Relaxed structures from a DFT study of In on Hf's site near the interface of amorphous HfO2 on amorphous InGaZnO4

They can include metastable forms and reference structures, such as a clean host or a free molecule. Learned potentials proposed many of the starting structures, and made any amorphous part.

A periodic cell (Ga20Hf39In21O160Zn20, charge +1), relaxed in r2SCAN:
260
Lattice="11 0 0 0 11 0 0 0 26.3517" pbc="T T T"
O 7.901 0.908 0.071
O 6.035 8.32 0.064
In 1.71 9.23 0.217
O 4.346 5.656 0.425
O 5.185 0.026 0.472
Ga 0.933 4.246 0.741
O 3.434 8.208 0.676
O 10.373 5.463 0.813
In 9.518 2.069 0.905
Zn 5.261 1.958 1.012
O 0.214 7.871 1.106
Zn 7.012 7.442 1.548
O 7.621 9.664 1.524
O 7.199 5.352 1.69
In 4.848 9.505 1.818
In 9.711 9.498 1.84
O 0.772 10.223 1.844
In 1.921 0.972 1.921
O 1.851 5.332 1.989
Zn 7.277 0.498 2.069
O 0.864 2.811 2.053
O 3.696 2.095 2.21
Ga 9.023 5.437 2.208
In 3.648 6.546 2.209
O 8.815 7.381 2.289
O 6.656 2.349 2.381
Ga 0.677 6.731 2.487
O 9.279 0.741 2.609
O 9.255 3.582 2.64
O 5.39 7.685 2.75
Zn 2.94 3.691 2.931
Zn 6.177 4.152 2.869
O 3.22 10.391 2.855
O 1.997 7.783 3.156
O 5.863 10.795 3.406
O 4.504 4.84 3.457
O 10.469 5.875 3.62
Ga 1.613 9.573 3.574
Zn 4.263 0.881 3.723
In 0.121 3.809 3.802
Zn 8.124 2.444 3.865
O 10.35 9.253 3.921
O 1.213 0.609 4.072
O 7.683 5.978 4.543
In 9.141 7.571 4.503
In 10.181 0.352 4.567
O 2.002 3.999 4.622
In 5.83 7.188 4.726
O 3.72 6.855 4.947
Ga 6.843 10.376 4.876
O 7.319 8.651 5.005
O 6.762 3.283 5.053
O 8.161 0.709 5.214
O 10.184 2.631 5.203
O 3.738 1.718 5.372
O 2.048 9.45 5.438
In 3.673 4.838 5.524
Ga 7.261 4.822 5.909
In 1.996 0.659 6.059
Zn 5.402 2.196 6.067
Ga 3.014 8.043 6.113
O 5.977 0.13 6.344
O 5.647 5.636 6.334
O 9.925 7.533 6.471
O 10.942 10.773 6.477
O 4.741 8.555 6.716
Zn 0.388 8.829 6.736
Ga 10.614 3.094 6.933
Ga 7.707 1.05 7.072
O 0.048 4.801 7.442
O 8.313 4.949 7.427
O 1.823 7.473 7.38
O 3.281 4.52 7.54
Ga 4.836 10.219 7.486
O 0.975 1.962 7.595
Ga 9.744 6.143 7.61
O 6.431 2.316 7.719
Zn 5.572 7.054 7.683
O 3.105 10.823 7.706
O 9.161 2.232 7.767
Zn 1.734 5.647 8.003
O 8.422 10.667 8.059
In 10.372 0.438 8.411
O 7.177 7.38 8.68
O 0.554 9.594 8.818
In 7.804 3.525 8.948
Zn 2.014 2.349 9.127
O 5.694 10.511 9.07
Ga 4.238 4.628 9.171
O 4.486 6.532 9.205
Ga 2.313 10.102 9.245
In 7.523 9.296 9.276
Zn 5.47 1.505 9.447
O 10.198 6.707 9.367
O 3.898 2.811 9.584
O 3.596 8.998 9.936
O 6.078 4.572 9.98
O 2.353 5.517 10.015
Ga 10.84 8.39 10.045
O 2.131 0.578 10.285
O 7.138 2.052 10.307
O 10.084 0.999 10.373
In 6.279 6.694 10.514
Ga 3.103 7.25 10.46
O 9.238 9.12 10.608
O 8.922 4.026 10.726
Ga 9.554 5.749 10.839
O 1.28 2.867 10.91
O 1.343 7.984 11.041
Ga 4.856 9.98 11.029
O 6.419 8.881 11.099
O 4.994 0.801 11.304
In 8.329 0.779 11.356
Ga 1.6 4.577 11.446
Zn 0.616 0.782 11.551
In 3.341 1.994 11.561
O 8.098 6.538 11.61
Zn 6.816 3.476 11.714
O 4.465 6.831 11.827
O 10.965 5.3 11.966
O 3.203 4.049 12.303
In 8.509 8.525 12.546
O 0.327 10.113 12.557
In 9.862 3.37 12.666
O 4.097 9.537 12.69
Ga 4.347 5.325 12.844
O 7.952 2.267 12.92
Ga 0.998 8.452 12.917
O 8.126 10.62 13.033
O 6.037 4.572 13.146
O 10.826 1.652 13.282
Zn 5.409 8.361 13.331
O 2.705 1.245 13.388
O 1.887 6.842 13.444
O 10.314 7.661 13.375
Zn 7.498 5.911 13.703
O 7.086 7.749 13.799
O 0.79 3.987 13.938
Zn 10.209 10.82 13.882
O 9.161 4.889 13.972
Zn 3.29 10.469 14.127
Hf 0.11 5.902 14.243
Hf 7.488 1.071 14.629
Hf 1.537 2.265 14.566
O 4.112 5.654 14.658
O 1.828 9.068 14.722
O 5.775 2.338 15.098
Hf 2.949 7.32 15.176
O 4.679 8.362 15.206
O 9.027 10.92 15.416
Hf 5.341 4.273 15.453
O 0.754 0.658 15.657
O 8.601 2.424 15.673
O 6.148 10.917 15.729
O 6.9 5.424 15.825
O 1.621 5.884 15.802
O 3.08 2.838 15.881
O 3.392 10.886 16.045
In 8.831 4.501 16.092
O 10.174 6.114 16.073
O 0.344 2.897 16.525
Hf 9.989 1.206 16.643
Hf 4.712 1.293 16.576
O 7.619 8.347 16.64
Hf 5.844 9.071 16.668
Hf 1.397 9.902 16.693
O 10.928 8.399 17.023
O 2.492 7.984 17.096
O 0.006 4.026 17.428
O 5.19 4.139 17.392
Hf 0.724 6.592 17.445
Hf 2.107 3.312 17.722
O 5.151 7.413 17.803
O 10.521 10.655 17.834
Hf 9.075 8.858 17.902
O 6.037 1.437 18.11
O 8.223 4.54 18.059
Hf 6.652 6.016 18.072
O 3.636 2.089 18.313
O 9.361 1.961 18.373
O 2.318 10.27 18.367
O 5.142 9.897 18.494
O 2.192 5.165 18.552
O 8.037 10.438 18.563
O 1.233 2.01 18.899
O 8.104 7.236 18.899
Hf 3.562 8.476 18.981
O 10.61 5.86 19.062
Hf 5.393 3.153 19.264
Hf 9.761 3.768 19.316
O 1.61 7.703 19.548
Hf 9.664 0.417 19.702
O 5.806 5.27 19.652
Hf 6.352 0.105 19.761
Hf 2.678 0.779 19.756
O 9.986 8.779 19.847
O 7.028 2.658 20.265
O 4.721 1.224 20.441
Hf 1.362 5.699 20.374
O 0.506 0.084 20.626
O 8.745 4.878 20.625
Hf 9.253 6.85 20.554
O 4.225 7.499 20.602
O 3.03 9.833 20.61
O 0.468 3.966 20.705
O 9.718 2.196 20.804
O 4.171 3.739 20.783
O 8.115 0.085 20.96
Hf 0.782 9.05 21.009
O 6.02 9.74 21.41
O 2.36 1.871 21.472
Hf 4.627 5.647 21.565
O 0.096 6.926 21.601
Hf 0.453 2.162 21.868
Hf 7.692 3.601 21.925
O 8.008 7.638 21.87
O 2.505 5.847 21.98
O 6.44 5.173 22.217
Hf 4.186 9.126 22.266
Hf 4.216 2.268 22.366
Hf 7.929 9.631 22.398
O 2.051 8.575 22.543
O 10.107 9.446 22.491
O 4.111 0.12 22.837
O 6.244 2.433 22.945
O 8.671 5.182 23.149
O 5.045 7.292 23.083
O 4.126 4.208 23.217
O 0.647 0.707 23.439
O 8.836 2.621 23.365
O 0.498 3.281 23.54
Hf 1.483 6.872 23.453
Hf 7.202 6.587 23.579
O 8.528 10.934 24.006
O 7.235 8.648 24.07
O 3.337 2.004 24.321
Hf 10.427 10.309 24.348
Hf 9.793 4.16 24.422
O 10.977 5.937 24.499
O 3.913 9.167 24.499
O 6.152 0.195 24.564
Hf 7.343 1.87 24.62
O 2.883 6.284 24.698
Hf 4.16 0.129 24.881
O 5.842 5.704 24.875
O 0.611 8.516 24.853
Hf 1.272 1.904 25.023
Hf 4.053 4.241 25.194
Hf 4.538 7.324 25.327
O 8.353 6.425 25.393
O 5.614 2.978 25.746
O 8.306 3.46 25.72
Hf 7.303 9.893 25.771
O 10.82 0.647 25.894
Hf 10.116 7.162 25.867
O 9.324 9.165 25.905
O 10.838 3.146 25.994
O 2.303 3.588 26.014
O 2.404 0.296 26.116
Zn 6.961 4.802 26.208

A periodic cell (Ga20Hf39In21O160Zn20, charge +1), relaxed in r2SCAN:
260
Lattice="11 0 0 0 11 0 0 0 26.3517" pbc="T T T"
O 7.878 0.91 0.046
O 6.028 8.322 0.056
In 1.696 9.247 0.217
O 4.327 5.664 0.411
O 5.172 0.032 0.463
O 3.422 8.22 0.665
Ga 0.913 4.25 0.759
O 10.35 5.471 0.798
In 9.439 2.104 0.918
Zn 5.244 1.965 1.018
O 0.206 7.882 1.096
O 7.619 9.674 1.508
Zn 7.002 7.478 1.57
O 7.184 5.377 1.708
In 4.824 9.515 1.811
In 9.706 9.517 1.836
O 0.763 10.237 1.847
In 1.914 0.984 1.939
O 1.837 5.357 1.986
Zn 7.254 0.497 2.063
O 0.902 2.843 2.095
O 3.699 2.099 2.228
Ga 9.013 5.456 2.213
In 3.643 6.547 2.209
O 6.682 2.372 2.338
O 8.812 7.401 2.286
Ga 0.674 6.755 2.488
O 9.259 0.764 2.615
O 9.254 3.603 2.653
O 5.37 7.702 2.757
Zn 6.165 4.155 2.882
O 3.212 10.399 2.864
Zn 2.925 3.694 2.951
O 1.996 7.803 3.151
O 5.857 10.812 3.402
O 4.49 4.847 3.46
O 10.463 5.895 3.616
Ga 1.606 9.583 3.591
Zn 4.248 0.881 3.743
In 0.114 3.833 3.826
Zn 8.123 2.44 3.862
O 10.34 9.27 3.918
O 1.216 0.603 4.088
O 7.672 5.989 4.542
In 9.129 7.586 4.502
In 10.184 0.364 4.581
O 1.996 4.008 4.645
In 5.807 7.192 4.739
Ga 6.841 10.382 4.87
O 6.751 3.284 5.032
O 3.697 6.847 4.96
O 7.305 8.656 4.991
O 8.163 0.708 5.218
O 10.192 2.634 5.217
O 3.734 1.717 5.392
O 2.04 9.439 5.454
In 3.655 4.838 5.564
Ga 7.257 4.82 5.899
In 1.996 0.65 6.088
Zn 5.407 2.187 6.076
Ga 3.003 8.031 6.139
O 5.98 0.12 6.344
O 5.639 5.623 6.332
O 9.928 7.539 6.457
O 10.944 10.783 6.494
O 4.748 8.525 6.719
Zn 0.386 8.835 6.756
Ga 10.626 3.092 6.951
Ga 7.728 1.032 7.082
O 0.058 4.803 7.45
O 8.321 4.938 7.408
O 1.819 7.471 7.417
Ga 4.852 10.193 7.484
O 0.983 1.962 7.628
O 3.268 4.533 7.588
Ga 9.75 6.141 7.588
O 6.451 2.3 7.714
Zn 5.564 7.02 7.705
O 3.121 10.79 7.711
O 9.173 2.22 7.774
Zn 1.728 5.652 8.088
O 8.448 10.653 8.073
In 10.388 0.45 8.446
O 7.194 7.354 8.673
O 0.571 9.606 8.827
In 7.802 3.516 8.943
O 5.72 10.479 9.06
Zn 2.013 2.358 9.17
Ga 4.209 4.6 9.245
O 4.504 6.501 9.238
O 10.228 6.739 9.329
In 7.551 9.268 9.278
Ga 2.341 10.081 9.259
Zn 5.5 1.472 9.44
O 3.923 2.756 9.563
O 6.092 4.54 10.024
O 3.617 8.969 9.953
O 2.374 5.482 10.111
Ga 10.868 8.4 10.052
O 2.15 0.554 10.299
O 7.177 2.015 10.306
O 10.095 1.009 10.418
In 6.324 6.673 10.521
Ga 3.128 7.221 10.501
O 8.988 4.035 10.635
O 9.265 9.119 10.631
Ga 9.605 5.76 10.786
O 1.322 2.848 10.969
Ga 4.893 9.94 11.034
O 1.361 7.994 11.06
O 6.46 8.86 11.097
O 5.053 0.759 11.302
In 8.33 0.712 11.384
Zn 0.646 0.77 11.573
In 3.394 1.935 11.564
Ga 1.665 4.525 11.636
O 8.161 6.532 11.601
Zn 6.793 3.395 11.72
O 4.533 6.835 11.848
O 10.967 5.313 11.941
O 3.427 4.001 12.181
In 9.87 3.356 12.525
In 8.597 8.523 12.593
O 0.318 10.097 12.573
O 4.161 9.504 12.704
Ga 4.466 5.303 12.823
O 8.007 2.245 12.91
Ga 1.036 8.442 12.937
O 8.132 10.588 13.083
O 6.147 4.553 13.168
O 10.874 1.728 13.306
Zn 5.492 8.341 13.336
O 2.739 1.2 13.388
O 1.943 6.815 13.432
O 10.382 7.623 13.462
Zn 7.62 5.872 13.634
O 1.128 4.075 13.668
O 7.162 7.694 13.794
O 9.281 4.834 13.967
Zn 10.381 10.848 14
Zn 3.343 10.464 14.116
Hf 0.193 5.843 14.233
Hf 1.549 2.313 14.514
O 4.177 5.634 14.624
Hf 7.594 1.04 14.664
O 1.896 9.033 14.694
O 5.881 2.338 15.104
Hf 3.019 7.287 15.154
O 4.74 8.341 15.206
Hf 5.403 4.254 15.429
O 9.161 10.995 15.468
O 0.835 0.548 15.554
O 8.694 2.42 15.69
O 6.198 10.936 15.742
O 3.234 2.855 15.76
O 1.719 5.848 15.836
O 6.955 5.407 15.857
O 3.468 10.848 16.048
In 8.867 4.451 16.073
O 10.323 5.922 16.148
O 0.475 3.081 16.239
Hf 4.727 1.311 16.531
O 7.647 8.431 16.572
Hf 1.424 9.879 16.637
Hf 10.213 1.369 16.651
Hf 5.858 9.104 16.67
O 10.936 8.4 16.948
O 2.54 7.983 17.072
O 5.176 4.153 17.377
Hf 2.131 3.42 17.463
Hf 0.786 6.645 17.46
O 5.194 7.413 17.803
Hf 9.088 8.937 17.831
O 10.471 10.658 17.797
O 5.948 1.457 18.118
O 8.3 4.527 18.057
Hf 6.665 5.996 18.053
O 1.073 1.62 18.238
O 3.504 2.167 18.31
O 2.32 10.249 18.338
O 9.39 2.011 18.367
O 2.122 5.185 18.471
O 5.146 9.893 18.52
O 7.992 10.458 18.578
O 8.125 7.247 18.822
O 0.837 2.858 19.023
O 10.624 5.803 19.031
Hf 3.587 8.485 18.957
Hf 5.308 3.172 19.255
Hf 9.746 3.801 19.376
O 1.603 7.704 19.51
O 5.801 5.258 19.637
Hf 9.625 0.435 19.655
Hf 2.637 0.735 19.74
Hf 6.331 0.147 19.777
O 9.98 8.8 19.797
O 6.941 2.618 20.267
O 4.627 1.228 20.417
Hf 1.35 5.696 20.373
O 0.516 0.137 20.526
Hf 9.238 6.876 20.494
O 8.672 4.909 20.626
O 4.221 7.521 20.593
O 3.031 9.865 20.584
O 9.67 2.218 20.827
O 4.112 3.779 20.78
O 8.103 0.104 20.959
O 0.34 4.118 20.963
Hf 0.755 9.069 20.973
O 2.277 1.929 21.387
O 6.001 9.775 21.422
O 0.088 6.975 21.545
Hf 4.607 5.67 21.563
O 8.009 7.64 21.839
Hf 0.392 2.221 21.912
Hf 7.65 3.587 21.919
O 2.497 5.897 21.968
O 6.41 5.17 22.213
Hf 4.147 2.288 22.349
Hf 4.17 9.143 22.264
O 10.118 9.476 22.44
Hf 7.922 9.639 22.38
O 2.034 8.607 22.51
O 4.058 0.143 22.823
O 6.18 2.441 22.929
O 8.636 5.165 23.148
O 5.03 7.307 23.072
O 4.081 4.226 23.214
O 0.623 0.731 23.425
O 8.776 2.633 23.396
Hf 1.46 6.906 23.44
O 0.45 3.29 23.61
Hf 7.188 6.587 23.557
O 8.513 10.909 23.989
O 7.227 8.64 24.05
O 3.281 2.015 24.296
Hf 10.413 10.317 24.331
O 6.129 0.195 24.544
Hf 9.745 4.186 24.457
O 10.95 5.959 24.475
O 3.906 9.188 24.485
Hf 7.267 1.904 24.635
O 2.857 6.318 24.687
O 0.602 8.53 24.84
Hf 4.137 0.152 24.871
O 5.825 5.713 24.863
Hf 1.232 1.906 25.044
Hf 4.022 4.25 25.191
Hf 4.524 7.337 25.318
O 8.347 6.409 25.379
O 5.562 2.95 25.717
Hf 7.293 9.896 25.748
O 8.255 3.482 25.751
O 10.805 0.625 25.879
Hf 10.105 7.175 25.861
O 9.309 9.16 25.887
O 10.798 3.135 26.041
O 2.272 3.598 26.015
O 2.398 0.31 26.125
Zn 6.961 4.881 26.216

A periodic cell (Ga20Hf39In21O160Zn20, charge -1), relaxed in r2SCAN:
260
Lattice="11 0 0 0 11 0 0 0 26.3517" pbc="T T T"
O 7.874 1.047 0.069
O 6.052 8.405 0.114
In 1.726 9.32 0.231
O 4.388 5.717 0.442
O 5.18 0.098 0.474
Ga 0.888 4.352 0.716
O 3.437 8.271 0.676
In 9.53 2.178 0.877
O 10.394 5.615 0.902
Zn 5.234 2.036 0.994
O 0.206 7.979 1.124
O 7.627 9.783 1.544
Zn 6.981 7.51 1.598
O 7.186 5.437 1.694
In 4.84 9.574 1.818
In 1.884 1.054 1.895
In 9.697 9.574 1.855
O 0.745 10.307 1.851
O 0.771 2.864 1.994
O 1.85 5.38 1.992
Zn 7.266 0.611 2.059
O 3.659 2.164 2.197
Ga 9 5.528 2.236
In 3.641 6.61 2.206
O 8.785 7.467 2.318
O 6.62 2.438 2.359
Ga 0.649 6.779 2.471
O 9.255 0.883 2.648
O 9.227 3.679 2.642
O 5.361 7.76 2.793
O 3.2 10.456 2.836
Zn 2.943 3.781 2.901
Zn 6.184 4.227 2.896
O 1.979 7.84 3.135
O 5.843 10.876 3.393
O 4.501 4.89 3.47
Ga 1.61 9.631 3.574
Zn 4.227 0.95 3.713
O 10.461 5.947 3.652
Zn 8.138 2.467 3.838
In 0.099 3.86 3.791
O 10.323 9.316 3.928
O 1.22 0.644 4.093
O 7.659 6.012 4.544
In 9.12 7.623 4.523
In 10.186 0.402 4.591
O 1.988 4.012 4.591
In 5.784 7.21 4.765
Ga 6.834 10.405 4.84
O 6.769 3.291 5.029
O 3.666 6.834 4.951
O 7.289 8.677 4.993
O 8.163 0.704 5.228
O 10.187 2.662 5.201
O 3.731 1.756 5.388
O 2.049 9.454 5.436
In 3.641 4.821 5.555
Ga 7.257 4.829 5.896
In 2.007 0.655 6.089
Zn 5.422 2.185 6.061
Ga 2.982 8.027 6.121
O 5.956 0.118 6.314
O 5.629 5.618 6.323
O 9.908 7.544 6.481
O 10.952 10.776 6.497
O 4.744 8.496 6.696
Zn 0.377 8.829 6.776
Ga 10.617 3.088 6.947
Ga 7.724 1.005 7.085
O 0.057 4.801 7.434
O 8.326 4.914 7.399
O 1.809 7.454 7.399
Ga 4.858 10.168 7.459
O 0.986 1.96 7.606
O 3.26 4.505 7.574
Ga 9.74 6.131 7.603
O 6.452 2.275 7.7
Zn 5.543 6.992 7.72
O 3.121 10.747 7.699
O 9.178 2.197 7.769
Zn 1.729 5.632 8.098
O 8.447 10.617 8.057
In 10.384 0.42 8.446
O 7.184 7.301 8.668
O 0.569 9.559 8.829
In 7.782 3.49 8.937
O 5.737 10.441 9.02
Zn 2.002 2.313 9.17
O 4.479 6.467 9.23
Ga 4.189 4.555 9.251
O 10.222 6.7 9.343
In 7.537 9.222 9.259
Ga 2.35 10.025 9.253
Zn 5.485 1.41 9.443
O 3.917 2.7 9.553
O 6.074 4.506 9.989
O 3.618 8.927 9.981
O 2.382 5.403 10.102
Ga 10.865 8.365 10.076
O 2.122 0.501 10.272
O 7.152 1.982 10.288
O 10.079 0.96 10.409
In 6.304 6.622 10.54
Ga 3.125 7.158 10.517
O 8.969 3.992 10.625
O 9.245 9.079 10.601
Ga 9.587 5.716 10.804
O 1.318 2.786 10.951
O 1.373 7.916 11.046
O 6.446 8.788 11.068
Ga 4.884 9.85 11.106
O 5.026 0.673 11.286
In 8.304 0.67 11.37
Zn 0.632 0.658 11.572
In 3.373 1.859 11.569
Ga 1.666 4.445 11.648
O 8.142 6.491 11.605
Zn 6.796 3.373 11.719
O 4.509 6.756 11.841
O 10.974 5.248 11.908
O 3.43 3.925 12.184
In 9.87 3.252 12.504
O 0.276 9.96 12.52
In 8.564 8.475 12.564
O 4.185 9.41 12.774
O 7.958 2.181 12.886
Ga 4.436 5.248 12.857
Ga 1.041 8.333 12.943
O 7.979 10.511 13.009
O 6.144 4.538 13.133
O 10.818 1.578 13.232
O 2.678 1.011 13.324
O 1.959 6.704 13.426
O 10.362 7.528 13.359
Zn 5.496 8.296 13.498
O 1.087 3.927 13.62
Zn 7.647 5.82 13.766
O 7.187 7.665 13.849
O 9.291 4.691 13.931
Zn 10.382 10.713 13.994
Hf 0.16 5.755 14.16
Zn 3.27 10.325 14.173
Hf 1.516 2.158 14.486
Hf 7.467 0.956 14.626
O 4.177 5.551 14.667
O 1.837 8.87 14.723
O 5.736 2.257 15.071
Hf 2.954 7.164 15.251
O 4.69 8.233 15.32
Hf 5.491 4.225 15.43
O 9.025 10.868 15.37
O 0.709 0.265 15.48
O 8.534 2.324 15.685
O 7.072 5.327 15.743
O 6.133 10.825 15.738
O 3.035 2.71 15.807
O 1.622 5.689 15.802
O 10.16 6.058 15.931
O 0.362 2.667 16.067
In 8.981 4.337 16.128
O 3.383 10.759 16.065
Hf 4.582 1.266 16.527
Hf 10.053 1.184 16.568
Hf 1.299 9.725 16.732
Hf 5.834 9.035 16.776
O 7.515 8.055 16.931
O 2.402 7.868 17.133
O 10.806 8.264 17.14
O 5.235 4.205 17.352
Hf 0.563 6.38 17.425
Hf 1.802 3.334 17.511
O 10.933 4.33 17.671
O 10.505 10.614 17.82
O 5.074 7.409 17.903
O 8.23 4.596 18.049
O 5.898 1.46 18.056
Hf 6.757 6.099 18.116
Hf 9.045 8.747 18.139
O 9.344 1.948 18.303
O 3.487 2.196 18.256
O 2.258 10.26 18.362
O 5.112 9.92 18.531
O 2.134 5.155 18.555
O 7.972 10.394 18.573
O 1.061 2.014 18.772
Hf 3.547 8.492 19.004
Hf 5.223 3.192 19.166
Hf 9.801 3.774 19.238
O 8.112 7.183 19.195
O 10.589 6.155 19.318
Hf 9.681 0.414 19.647
Hf 6.328 0.24 19.75
Hf 2.573 0.833 19.693
O 5.827 5.276 19.678
O 1.68 7.779 19.708
O 9.986 8.937 19.98
O 6.859 2.495 20.18
O 4.58 1.269 20.39
Hf 1.383 5.759 20.357
O 0.516 0.159 20.631
O 8.672 4.777 20.57
O 3.007 9.914 20.629
O 0.417 4.046 20.732
O 4.282 7.592 20.658
O 9.681 2.204 20.761
O 4.154 3.816 20.789
O 8.117 0.16 20.935
Hf 9.265 6.688 20.902
Hf 0.805 9.116 21.041
O 2.286 1.979 21.412
O 5.992 9.911 21.456
Hf 4.688 5.707 21.559
Hf 7.564 3.531 21.729
Hf 0.386 2.259 21.842
O 0.163 7.023 21.759
O 7.906 7.82 21.862
O 2.558 5.924 21.974
Hf 4.191 9.212 22.249
Hf 4.134 2.326 22.322
O 6.525 5.198 22.271
Hf 7.905 9.769 22.397
O 2.087 8.677 22.616
O 10.066 9.544 22.585
O 4.036 0.214 22.846
O 6.173 2.417 22.887
O 8.964 5.651 22.891
O 5.096 7.379 23.096
O 4.163 4.282 23.209
O 8.721 2.894 23.273
Hf 1.54 6.944 23.433
O 0.602 0.821 23.453
O 0.408 3.401 23.517
Hf 7.251 6.716 23.557
O 8.511 0.117 24.023
O 7.262 8.754 24.127
O 3.268 2.117 24.305
Hf 9.701 4.418 24.346
Hf 10.402 10.425 24.369
O 3.963 9.258 24.52
O 6.12 0.3 24.574
Hf 7.313 1.988 24.576
O 0.104 6.021 24.611
O 2.96 6.329 24.702
Hf 4.123 0.234 24.867
O 5.896 5.826 24.886
O 0.607 8.638 24.889
Hf 1.202 2.07 24.991
Hf 4.014 4.346 25.171
O 8.482 6.352 25.289
Hf 4.584 7.411 25.312
O 8.256 3.591 25.634
O 5.581 3.067 25.731
Hf 7.272 10.02 25.79
O 10.792 0.824 25.927
O 10.759 3.358 25.929
Hf 10.156 7.278 25.865
O 9.301 9.261 25.918
O 2.273 3.691 26.013
O 2.378 0.382 26.114
Zn 6.874 4.834 26.241
